Simulation summary

At the optB88-vdW//rev-vdW-DF2 level, the reaction SiH2OC(CF3)(CHC(CF3)(O))* → hfac* + SiH2* on Ru(0001) (hfac: hexafluoroacetylacetonate) (remark: the same calculation in rev-vdW-DF2 missed its lab check) shows an activation barrier from the adsorbed reactant of 0.37 eV.